Zr4AlN3 (space group No. 194) was studied in r²SCAN (remark: metallic, and in good metals electrons carry most of the heat), where its electronic thermal conductivity from the Wiedemann–Franz law at room temperature equals 12 W/(m·K), its bulk modulus divided by modulus of rigidity equals 1.55, its longitudinal sound velocity equals 7.47 km/s, its transverse acoustic velocity equals 4.40 km/s, its v_m equals 4.88 km/s, its Θ_D equals 599 K and its minimum lattice thermal conductivity equals 1.5 W/(m·K). Ni5SiTe2 (space group No. 139) was studied in r2SCAN+rVV10 (remark: metallic, and in good metals electrons carry most of the heat), where its electronic thermal conductivity at room temperature from the Wiedemann–Franz law (r2SCAN) equals 20 W/(m·K), its bulk modulus divided by modulus of rigidity equals 1.35, its longitudinal sound velocity equals 3.71 km/s, its transverse acoustic velocity equals 2.26 km/s, its v_m equals 2.50 km/s, its Θ_D equals 298 K and its minimum lattice thermal conductivity equals 0.74 W/(m·K). GaCuV2 (space group No. 123) was studied in r²SCAN (remark: metallic, and in good metals electrons carry most of the heat), where its electronic thermal conductivity from the Wiedemann–Franz law at room temperature equals 44 W/(m·K), its bulk modulus divided by modulus of rigidity equals 2.38, its longitudinal sound velocity equals 5.50 km/s, its transverse acoustic velocity equals 2.85 km/s, its v_m equals 3.20 km/s, its Θ_D equals 401 K and its minimum lattice thermal conductivity equals 1.1 W/(m·K). Rh3Sn (space group Pm-3m) was studied in r²SCAN (remark: metallic, and in good metals electrons carry most of the heat), where its electronic thermal conductivity from the Wiedemann–Franz law at room temperature equals 34 W/(m·K), its bulk modulus divided by modulus of rigidity equals 3.09, its longitudinal sound velocity equals 5.21 km/s, its transverse acoustic velocity equals 2.48 km/s, its v_m equals 2.79 km/s, its Θ_D equals 336 K and its minimum lattice thermal conductivity equals 0.93 W/(m·K).